DFT results

Formula; Symmetry; System; Theory; Remark; Result
rhombohedral Al₂NAs; R3m, rhombohedral; -; revPBE+D3(BJ); -; "electronic DOS in a window of about ±0.2 eV centered on the Fermi energy 0.177 states/eV per atom; mean carrier speed at the Fermi energy 4.958 10⁵ m/s"
TiMoS3Se; P3m1; -1.5% uniaxial strain along [11-20], other dimensions held; GGA-PBE; -; electronic DOS in a window of about ±0.2 eV centered on the Fermi energy 0.211 states/eV per atom
tetragonal Fe₂LaGe₂; I4/mmm, tetragonal; lattice fixed to that of LaFe₂Si₂; GGA-PBEsol; -; electronic DOS in a window of about ±0.2 eV centered on the Fermi energy 0.814 states/eV per atom
cubic AgRbF₃; Pm3̄m, cubic; uniaxial strain ε = +1% along [111]; GGA-PBEsol; -; "electronic DOS in a window of about ±0.2 eV centered on the Fermi energy 0.274 states/eV per atom; strain-induced change in total energy 0.152 meV/atom; uniaxial tensile stress (negative in compression) 0.432 GPa"
trigonal Ge₂InSbTe₅; P3m1, trigonal; +1% uniaxial deformation along [112̄0], cell otherwise fixed; DFT-LDA; -; electronic DOS in a window of about ±0.2 eV centered on the Fermi energy 0.320 states/eV per atom
Heusler Ni₂FeSi; Fm3̄m, cubic; -; LAK; -; "electronic DOS in a window of about ±0.2 eV centered on the Fermi energy 0.517 states/eV per atom; mean carrier speed at the Fermi energy 4.861 10⁵ m/s; spin polarisation near the Fermi level -32.54 %; maximum atom-resolved spin moment 3.112 μB"
trigonal Pt₂Pd; P3̄m1, trigonal; -; GGA-PBE; -; "electronic DOS in a window of about ±0.2 eV centered on the Fermi energy 1.778 states/eV per atom; mean carrier speed at the Fermi energy 3.573 10⁵ m/s"
orthorhombic TaTiSi₄; F222, orthorhombic; pressurized to 8 GPa; RPBE; -; electronic DOS in a window of about ±0.2 eV centered on the Fermi energy 0.249 states/eV per atom
δ-TiN; -; uniaxial strain ε = -3.6% along [111]; WC; -; "electronic DOS in a window of about ±0.2 eV centered on the Fermi energy 0.412 states/eV per atom; mean carrier speed at the Fermi energy 7.079 10⁵ m/s"
hexagonal CdAg₃; P6₃/mmc, hexagonal; uniaxial strain ε = +2% along [112̄0]; GGA-PBE; -; electronic DOS in a window of about ±0.2 eV centered on the Fermi energy 0.228 states/eV per atom
WVSe₄; -; 2D form; GGA-PBEsol; -; "electronic DOS in a window of about ±0.2 eV centered on the Fermi energy 0.555 states/eV per atom; spin polarisation near the Fermi level -7.99 %; maximum atom-resolved spin moment 0.484 μB"
cubic Pd₃Ge; Fm3̄m, cubic; pressurized to 15 GPa; r²SCAN; -; "electronic DOS in a window of about ±0.2 eV centered on the Fermi energy 0.410 states/eV per atom; mean carrier speed at the Fermi energy 8.107 10⁵ m/s; second-order elastic constant C11 240.9 GPa; second-order elastic constant C12 263.4 GPa; second-order elastic constant C44 56.70 GPa"
orthorhombic TiSe; Pnma, orthorhombic; uniaxial strain ε = +1.6% along [100]; GGA-PBEsol; -; "electronic DOS in a window of about ±0.2 eV centered on the Fermi energy 0.523 states/eV per atom; strain-induced change in total energy 1.143 meV/atom; uniaxial tensile stress (negative in compression) 1.480 GPa"
tetragonal ZrS; P4/nmm, tetragonal; +2% (100) biaxial strain; MS2; -; "electronic DOS in a window of about ±0.2 eV centered on the Fermi energy 0.629 states/eV per atom; mean carrier speed at the Fermi energy 4.742 10⁵ m/s; strain-induced change in total energy 5.595 meV/atom; mean biaxial stress (tension positive) 2.481 GPa"
tetragonal VTaSe₅; I4mm, tetragonal; pressurized to 4 GPa; r²SCAN; -; electronic DOS in a window of about ±0.2 eV centered on the Fermi energy 0.571 states/eV per atom
D022 NbAl3; I4/mmm; -; LDA (VWN); -; electronic DOS in a window of about ±0.2 eV centered on the Fermi energy 0.134 states/eV per atom
rhombohedral W₂TaN₃; R32, rhombohedral; lattice fixed to that of TaNb₂N₃; optB88-vdW; -; electronic DOS in a window of about ±0.2 eV centered on the Fermi energy 0.500 states/eV per atom
AuAg7InSn; Pm; +0.8% uniaxial strain along [001]; GGA-PBEsol; -; "electronic DOS in a window of about ±0.2 eV centered on the Fermi energy 0.313 states/eV per atom; strain-induced change in total energy 0.301 meV/atom; uniaxial tensile stress (negative in compression) 0.678 GPa"
body-centered cubic Na; -; -; AM05; -; "electronic DOS in a window of about ±0.2 eV centered on the Fermi energy 0.465 states/eV per atom; mean carrier speed at the Fermi energy 10.63 10⁵ m/s"
tetragonal In₂ScYN₄; I4/mmm, tetragonal; +3% [001]/[100] shear strain; GGA-PBE; doubtful; electronic DOS in a window of about ±0.2 eV centered on the Fermi energy 0.011 states/eV per atom
tetragonal PbRu₂SrO₆; P4/mmm, tetragonal; pressurized to 2 GPa; DFT-LDA; -; electronic DOS in a window of about ±0.2 eV centered on the Fermi energy 0.958 states/eV per atom
MnP-type PdSi; Pnma, orthorhombic; +3% (010) biaxial strain; GGA-PBEsol; -; "electronic DOS in a window of about ±0.2 eV centered on the Fermi energy 0.292 states/eV per atom; strain-induced change in total energy 7.812 meV/atom; mean biaxial stress (tension positive) 2.864 GPa"
rhombohedral AsGaSe₂Te; R3m, rhombohedral; -; PBE+D3(BJ); -; electronic DOS in a window of about ±0.2 eV centered on the Fermi energy 0.163 states/eV per atom
Pd3Ni3GeSi2; P-6; -; GGA-PBEsol; -; electronic DOS in a window of about ±0.2 eV centered on the Fermi energy 0.248 states/eV per atom